Simulation summary

| compound | system | method | Al-P distance (bond to the leaving group) [Å] |
|---|---|---|---|
| aqueous-phase intermediate of Al-P bond breaking in cluster AlCl2(H2O)-PH2 (AlP model) by H2O | 3 further explicit waters, in pure water, hydrolysis; at this point: with the bond whole and no new group other than water on the metal | B3LYP-D4/C-PCM | 2.600 |